a Si vacancy near the interface of Al2O3 on 4H-SiC(0001), 1.4 Å into the 4H-SiC from interface 2, the C face, (000-1), of 4H-SiC against Al2O3, at a site bonded to 4 C by TASK (remark: one site in one model; a metastable level in HSE06; the defect moves or rebonds away from this site; the same calculation in HSE06 missed its lab check) => Et − Ev (+1/0), 4H-SiC 2.33 eV
interstitial H close to the interfaces between SiO2 and both polar basal faces of 4H-SiC (model 3), 3.1 Å inside the a-SiO2 layer from interface 1, the (0001) Si face of 4H-SiC, 1 O bonding in the +1 charge state, 1 Si in the -1 charge state by HISS (remark: one site in one model; a metastable level in HSE06; its rebonding leaves an atom further out short of a bond; the defect moves or rebonds away from this site; its depth differs with its charge; the same calculation in HSE06 missed its lab check) => Et − Ev (+1/0), 4H-SiC 2.55 eV